DFT results

With r2SCAN, we obtain for MgInAlO4 (R3m) a theoretical smallest direct gap of 3.521 eV.